{"compound": "clean (110)-oriented RuAl surface", "system": "surface Ru atom (bonded to 6 Al and 4 Ru, and to 2 C of the adsorbate; 0.2 Å above the adsorbate-free surface's top heavy atom) beside intact adsorbed C2H4, 1.00 nm⁻² coverage", "method": "r²SCAN ΔSCF on r²SCAN+rVV10 geometries", "remark": "its lab check passed, but had no case like this", "Ru 3d5/2 binding energy shift relative to the substrate peak [eV]": 0.37, "Ru 3d5/2 core-level shift excluding final-state screening, relative to the same line of the substrate [eV]": 0.43, "final-state contribution to the Ru 3d5/2 core-level shift relative to the substrate peak [eV]": -0.06}